DFT results

DFT-LDA predicts that orthorhombic ZnY₂BaO₅ (Pnma, orthorhombic) (remark: of the electrons alone, at long wavelengths) has a refractive index of 2.15 and a birefringence of 0.0238.
r²SCAN+D3 gives orthorhombic bismuth orthoniobate (BiNbO₄) (Pnna, orthorhombic) (remark: of the electrons alone, at long wavelengths) a refractive index of 2.37 and a birefringence of 0.0901.
r2SCAN meta-GGA gives orthorhombic yttrium monoaluminate (YAlO₃) (Pnma, orthorhombic) (on the r2SCAN+D4 structure) (remark: of the electrons alone, at long wavelengths) a refractive index of 1.96 and a birefringence of 0.0319. In experiments on it, the refractive index is 1.938 (at 589 nm) and the size of the birefringence is 0.017 (single crystal, at 589 nm).